| compound | case | method | remark | work function [eV] |
|---|---|---|---|---|
| tungsten molybdenum tin telluride WMo2SnTe8 | isolated sheet, +2.25% uniaxial strain in its plane, at right angles to a shortest lattice vector | LDA | doubtful | 4.83 |